Calculated properties

r2SCAN meta-GGA gives Au2SrP in I-4m2 a D(E) averaged from about 0.4 eV below to about 0.4 eV above E_F of 0.393 states/eV per atom.
vdW-DF2 predicts that Zn substituting for Mg in MgMnAu2 in P4/mmm (1 in 8) has a D(E) averaged from about 0.4 eV below to about 0.4 eV above E_F of 0.487 states/eV per atom, a DOS spin polarization near E_F of -36.85 %, a total magnetic moment per cell of 31.45 μ_B and a max. atomic spin moment m_s of 3.717 μ_B.
DFT-LDA predicts that Hf substituting for Sc (site 1 of 2) in Sc8CuC4 in P-1 (1 in 16) has a D(E) averaged from about 0.4 eV below to about 0.4 eV above E_F of 0.847 states/eV per atom.
r2SCAN meta-GGA predicts that Bi9La2Sr in P4/mmm has a D(E) averaged from about 0.4 eV below to about 0.4 eV above E_F of 0.546 states/eV per atom.
DFT-LDA predicts that La2PTe in R3m has a D(E) averaged from about 0.4 eV below to about 0.4 eV above E_F of 0.517 states/eV per atom.
HSE06 hybrid DFT gives B substituting for C (site 2 of 3) in Ti3VAl2C2 in P-3m1 (25% B) a D(E) averaged from about 0.4 eV below to about 0.4 eV above E_F of 0.309 states/eV per atom.
BEEF-vdW predicts that Nb5W2Mo5 in C2/m has a D(E) averaged from about 0.4 eV below to about 0.4 eV above E_F of 0.621 states/eV per atom.
MGGAC gives As_Sn in SnIr2SrSb in P4/nmm (25% As doping) a D(E) averaged from about 0.4 eV below to about 0.4 eV above E_F of 0.514 states/eV per atom.
WC predicts that Mo13Nb3 in Pm-3m has a D(E) averaged from about 0.4 eV below to about 0.4 eV above E_F of 0.519 states/eV per atom.
HSE12 gives Pb_As in PdAsO4 in I4_1md (1 of 6 replaced) a D(E) averaged from about 0.4 eV below to about 0.4 eV above E_F of 0.143 states/eV per atom.
r2SCAN meta-GGA gives In2Te3 in R-3c (remark: doubtful) a D(E) averaged from about 0.4 eV below to about 0.4 eV above E_F of 0.283 states/eV per atom.
OFR2 gives Pd_i⁰ in ZnPd5P in P4/mmm (supercell of 28 atoms) a D(E) averaged from about 0.4 eV below to about 0.4 eV above E_F of 0.419 states/eV per atom.
optPBE-vdW gives Lu_In in InPd3 in Pm-3m (1 of 8 replaced) a D(E) averaged from about 0.4 eV below to about 0.4 eV above E_F of 0.761 states/eV per atom.
SG4 predicts that Zn2Pd8As in Immm has a D(E) averaged from about 0.4 eV below to about 0.4 eV above E_F of 0.505 states/eV per atom.
GGA-PBEsol gives V_Sc⁰ (14-fold site) in Sc3P in Pnma (supercell of 32 atoms) a D(E) averaged from about 0.4 eV below to about 0.4 eV above E_F of 1.162 states/eV per atom.
HSE06 hybrid DFT gives Sc4CuC2Sb in P-6m2 a D(E) averaged from about 0.4 eV below to about 0.4 eV above E_F of 0.424 states/eV per atom.